Calculated properties

r2SCAN meta-GGA gives Li5Mo7N12 in Pm a net magnetic moment μ of 0.00 μB per atom.
r²SCAN+rVV10 predicts that elpasolite BiBr$_6$Cs$_2$Na has a cell volume per atom of 36.4 Å³/atom.
r²SCAN+rVV10 gives Ag$_2$MgP$_2$S$_6$ in C2/c a net magnetic moment μ of 0.00 μB per atom.
HSE06 without dispersion (on r²SCAN+U+rVV10's structures) gives CdCu$_5$H$_4$O$_{24}$Si$_8$ in P$\bar{1}$ (scheme: MBD-FI, parts: layers) an E$_{exf}$ (HSE06, no dispersion) of -2.9 meV/Å^2.
r2SCAN meta-GGA gives Al$_2$GeO$_4$ in Ama2 a crystallographic density D$_x$ of 3.29 g/cm³, an energy above the lowest-energy combination of other phases of 139 meV/atom and an atomisation energy per atom of 5.82 eV/atom.
a learned potential (on structures that it relaxed and DFT didn't) gives alpha-LiAlO2 in R-3m (ion: O, by: vacancy, directions: 1) an O vacancy migration barrier along the lowest-energy path (machine-learning potential) of 1.65 eV.
r²SCAN+rVV10 predicts that Ge$_{34}$Sb$_5$ in P$\bar{1}$ has a cell volume per atom of 24.1 Å³/atom.
HSEsol predicts that AlCs$_2$F$_6$In in Fm$\bar{3}$m has an E$_{form}$ of -3.03 eV/atom.
r2SCAN meta-GGA predicts that MgPdSi in Pnma has a bulk modulus K of 114 GPa.
HSE06 hybrid DFT predicts that spinel MgO$_4$Rh$_2$ has a calculated min. direct gap of 3.10 eV and a calculated electronic band gap E$_g$ with SOC included of 3.12 eV.
r2SCAN meta-GGA predicts that AlAuY$_2$ in Fm$\bar{3}$m has a shear modulus G of 30.7 GPa and a Young's modulus E of 81.5 GPa.
r²SCAN+rVV10 gives YSc7C6 in R3 a shear modulus G of 63 GPa and a Young's modulus E of 160 GPa.
r2SCAN meta-GGA gives Zr3SiB5 in Cmcm a calculated band gap E$_g$ of 0.00 eV.
r2SCAN meta-GGA gives the (001) facet of Cd$_2$O$_5$Te in Cmcm a surface energy γ of 0.68 J/m².
r2SCAN meta-GGA gives the (0001) facet of Hf$_3$In$_2$N$_2$ in R$\bar{3}$m an electron work function of 3.97 eV.
r²SCANh predicts that AgBiIn$_{14}$La$_{16}$O$_{48}$ in P1 has an E$_{form}$ of -2.73 eV/atom.
HSE06 hybrid DFT gives AuCs$_2$I$_5$ in I4mm a calculated band gap E$_g$ of 1.15 eV.
r2SCAN meta-GGA gives YIn2O2 in R-3m an E$_{form}$ of -2.14 eV/atom.
r2SCAN meta-GGA predicts that Ir$_2$SbSn in Pmmn has a crystallographic density D$_x$ of 13.34 g/cm³, an atomisation energy per atom of 5.28 eV/atom and a density of states at the Fermi level of 0.397 per eV per atom.
r²SCAN+rVV10 gives As$_2$CdSr in Pnma a cell volume per atom of 24.9 Å³/atom.
DFT (PBEsol) gives the (10$\bar{3}$) facet of Ga$_2$S$_7$TeY$_{10}$ in Pm a surface energy γ of 0.72 J/m².
r2SCAN meta-GGA predicts that NaPd$_2$Pt$_6$Si$_6$ in Cmm2 has a cell volume per atom of 16.9 Å³/atom.
r2SCAN meta-GGA gives MnGa3O6 in P-1 a maximum on-site magnetic moment of 3.18 Bohr magnetons, a volume magnetization μ$_{0M}$ of 0.00 T and an energy advantage of parallel spin alignment over the best alternative arrangement of -29 meV per magnetic atom.
r2SCAN meta-GGA predicts that the (10$\bar{1}$0) facet of Mo$_2$N in P6$_3$/mmc has an electron work function of 4.67 eV. When Mo2N (phase not stated) is measured, the work function is 5.33 eV.